Calculated properties

Compound  Symmetry  System  Method  Remark  Result
VRuPdSi3  Pmm2  -  MACE-MPA-0 (machine-learned potential)  -  polycrystalline shear modulus in the Voigt-Reuss-Hill approximation 26.32 GPa; isotropic Young's modulus in the Voigt–Reuss–Hill (VRH) scheme 74.66 GPa; Poisson's ratio ν$_{H}$ in the Hill approximation 0.418; longitudinal sound velocity v$_{l}$ (polycrystalline) 5.608 km s⁻¹; transverse acoustic velocity v$_{T}$ in polycrystalline form 2.103 km s⁻¹; Debye temperature from elastic constants 282.3 K
Ba$_{4}$Pt$_{2}$AuZn  P-6m2  biaxially strained by +0.8% in the (11-20) plane  PET-OMat-S (machine-learned potential)  -  average volume per atom 40.7 Å³ per atom
Pt$_{8}$Ni  I4/mmm  -  EAM (force field)  without LO-TO splitting  highest optical phonon frequency at Γ 187 cm⁻¹
Au$_{2}$HgSiS$_{2}$Se$_{2}$  Fmm2  -  PBEsol+D3  -  average volume per atom 22.8 Å³ per atom
AgCd$_{2}$InS$_{4}$  I-42m  -  r2SCAN  -  softest optical mode frequency at q = 0 (negative if unstable) 41.25 cm⁻¹
SeO$_{2}$  Pmc2$_{1}$  -  TASK  -  computed band-gap energy 4.69 eV
V$_{2}$CrRuN$_{4}$  P3m1  -1.2% [1-100] uniaxial strain  r2SCAN  -  average strain perpendicular to the loading direction 0.278 %
HgZnSSe  R3m  -  r2SCAN  doubtful: it includes the strain energy of another functional's geometry  formation energy from the elements -0.53 eV/atom
GdCoGe$_{3}$  I4mm  -  PBEsol  -  crystallographic density D$_{x}$ 8.350 g/cm³; mean nearest-neighbour distance 2.421 angstrom; lattice parameter along the a axis 4.219 angstrom; lattice constant c 9.700 angstrom; average distance from the Gd site to its 17 nearest neighbors 3.218 angstrom
Co2Al3  P-3m1  -  SevenNet-0 (machine-learned potential)  without LO-TO splitting  highest optical phonon frequency at Γ 324 cm⁻¹
Rb2Na3Br5  C2/m  +1% uniaxial strain along [001]  r2SCAN  doubtful: differences from other cells or methods may come from unequal k-meshes, smearings or other settings  lattice parameter along the a axis 15.76 angstrom; unit-cell edge length b 4.472 angstrom; crystallographic density D$_{x}$ 3.255 g/cm³; minimum distance from Na to its nearest neighbors 2.849 angstrom; longest Na bond length in the first coordination shell 3.060 angstrom; average strain perpendicular to the loading direction -0.344 %
Rb2CoF6  Fm-3m  -3.6% uniaxial strain along [001], other dimensions held  AM05  -  computed band-gap energy 0.00 eV